First-principles data

crystal; system; theory; remark; result
formation of [Hf(C3H6NO2)(OH)3(H2O)] from [Hf(OH)4(H2O)2] and C3H7NO2 in aqueous solution with release of 2 H2O; ligand, in any protonation state: β-alaninate; LC-ωPBE-D3(BJ)/SMD//B3LYP-D4 with no outer waters; not checked against measurements, and ωB97M-V/SMD's mean absolute error on binding constants is 8.1 log units; log_10 K (25 °C) 6.1
the aqueous equilibrium [RuO(O2)(OH)2(H2O)] + H2O2 ⇌ [RuO(HO2)(O2)(OH)(H2O)2]; ligand, in any protonation state: peroxide; r²SCAN-D4/SMD//B3LYP-D4 with 12 explicit outer waters; "not checked against measurements, and ωB97M-V/SMD's mean absolute error on binding constants is 1.8 log units; a ligand is largely a radical, so the oxidation state is only formal"; log_10 K (25 °C) 3.4
conversion of [TaO(OH)3(H2O)2] to [Ta(C7H5O2)(OH)4(H2O)] in water with uptake of C7H6O2 and release of H2O; ligand, in any protonation state: benzoate; PBE0-D3(BJ)/SMD//B3LYP-D4 with no outer waters; not checked against measurements, and ωB97M-V/SMD's mean absolute error on binding constants is 8.1 log units; log_10 K (25 °C) 5.4
the aqueous equilibrium [TiO(H2O)5]²⁺ + C2H5NO2 ⇌ [TiO(C2H5NO2)(H2O)4]²⁺ + H2O; ligand, in any protonation state: glycinate; ωB97M-V/C-PCM//B3LYP-D4 with no outer waters; not checked against measurements, and ωB97M-V/SMD's mean absolute error on binding constants is 8.1 log units; log_10 K (25 °C) 8.1
the aqueous equilibrium [Hf(C2H5NO2)(OH)4(H2O)] + C2H5NO2 ⇌ [Hf(C2H4NO2)2(OH)2(H2O)] + 2 H2O; ligand, in any protonation state: glycinate; ωB97M-V/SMD//B3LYP-D4 with 12 explicit outer waters plus a DLPNO-CCSD(T) correction found without them; not checked against measurements, and ωB97M-V/SMD's mean absolute error on binding constants is 1.8 log units; log_10 K (25 °C) 5.1
aqueous equilibrium [Ge(OH)5]⁻ + C6H6O2 ⇌ [Ge(C6H4O2)(OH)3]⁻ + 2 H2O; ligand, in any protonation state: catecholate; LC-ωPBE-D3(BJ)/SMD//B3LYP-D4 with no outer waters; not checked against measurements, and ωB97M-V/SMD's mean absolute error on binding constants is 8.1 log units; log_10 K (25 °C) 9.2
formation of [Ta(SO4)2(OH)(H2O)3] from [Ta(SO4)(OH)3(H2O)2], HSO4⁻ and H⁺ in aqueous solution with release of H2O; ligand, in any protonation state: sulfate; ωB97M-V/SMD//B3LYP-D4 with no outer waters and a literature proton hydration energy; not checked against measurements, and ωB97M-V/SMD's mean absolute error on binding constants is 8.1 log units; "log_10 K (25 °C) -10.4; standard Gibbs free energy of reaction at 25 °C 59.2 kJ mol⁻¹"
the aqueous equilibrium [VOCl(OH)(H2O)3]⁺ + Cl⁻ + H⁺ ⇌ [VOCl2(H2O)3]⁺ + H2O; -; r²SCAN-D4/SMD//B3LYP-D4 with 12 explicit outer waters; not checked against measurements, and ωB97M-V/SMD's mean absolute error on binding constants is 1.8 log units; log_10 K (25 °C) -7.5
aqueous conversion of [MoO4]²⁻ to [MoO3(C6H4NO2)(OH)]²⁻ by uptake of one neutral C6H5NO2 molecule; ligand, in any protonation state: picolinate; ωB97M-V/C-PCM//B3LYP-D4 with no outer waters; not checked against measurements, and ωB97M-V/SMD's mean absolute error on binding constants is 8.1 log units; log_10 K (25 °C) 1.3
aqueous equilibrium [SiO(OH)3]⁻ + HF ⇌ [SiF(OH)4]⁻; -; r²SCAN-D4/SMD//B3LYP-D4 with no outer waters; not checked against measurements, and ωB97M-V/SMD's mean absolute error on binding constants is 8.1 log units; log_10 K (25 °C) 10.1
substitution step from [SiO(OH)3]⁻ to [Si(C4H4O5)(OH)3]⁻ in water (C4H6O5 consumed, H2O released); ligand, in any protonation state: L-malate; PBE0-D3(BJ)/SMD//B3LYP-D4 with 12 explicit outer waters; not checked against measurements, and ωB97M-V/SMD's mean absolute error on binding constants is 1.8 log units; log_10 K (25 °C) 3.6
the aqueous equilibrium [Zr(H3SiO4)(OH)3(H2O)2] + H4SiO4 ⇌ [Zr(H3SiO4)2(OH)2(H2O)3]; ligand, in any protonation state: silicate; PBE0-D3(BJ)/SMD//B3LYP-D4 with 12 explicit outer waters; not checked against measurements, and ωB97M-V/SMD's mean absolute error on binding constants is 1.8 log units; log_10 K (25 °C) -1.6